| Compound | Symmetry | System | Method | Remark | Result |
|---|---|---|---|---|---|
| Ca₅Bi₃F | I4/mcm | oxygen substituting for bismuth, site 8h at 0.34 0.84 0 | r2SCAN+rVV10 with HSE06 band edges | - | number of singly occupied orbitals in the +1 charge state 0.00; number of singly occupied orbitals in the 0 charge state 1 |
| reidite (ZrSiO4) | I41/a | Al on Si's site | r2SCAN with HSE06 band edges | - | number of singly occupied orbitals in the +1 charge state 0.00; number of singly occupied orbitals in the 0 charge state 1; number of singly occupied orbitals in the -1 charge state 0.00 |
| AuPS₄ | P1̄ | sulfur monovacancy, site 2i at 0.19 0.77 0.48 | r2SCAN+rVV10 with HSE06 band edges | From another starting structure this defect rearranged the whole cell, so a lower form exists, its energies are upper limits, and its levels may be wrong | number of singly occupied orbitals in the 0 charge state 0.00; number of singly occupied orbitals in the -1 charge state 1 |
| Na₃SbO₃ | I4̄3m | interstitial antimony | r2SCAN with HSE06 band edges | further charges may be stable | number of singly occupied orbitals in the +3 charge state 0.00; number of singly occupied orbitals in the +1 charge state 0.00; number of singly occupied orbitals in the 0 charge state 1; number of singly occupied orbitals in the -1 charge state 0.00 |
| MgTe₂O₅ | Pbcn | iron substituting for magnesium | r2SCAN with HSE06 band edges | further charges may be stable | number of singly occupied orbitals in the +1 charge state 5; number of singly occupied orbitals in the 0 charge state 4 |
| LaYZn₂As₂O₂ | P4mm | zirconium substituting for yttrium | r2SCAN with HSE06 band edges | - | number of singly occupied orbitals in the +1 charge state 0.00; number of singly occupied orbitals in the 0 charge state 1 |
| diamond cubic Si | Fd-3m | Mg on Si's site | r2SCAN with HSE06 band edges | further charges may be stable | number of singly occupied orbitals in the 0 charge state 2; number of singly occupied orbitals in the -1 charge state 1; number of singly occupied orbitals in the -2 charge state 0.00 |
| V₂Te₂O₉ | P2₁/c | oxygen monovacancy, site 4e at 0.19 0.64 0.95 | r2SCAN with HSE06 band edges | further charges may be stable | number of singly occupied orbitals in the +2 charge state 0.00; number of singly occupied orbitals in the +1 charge state 1 |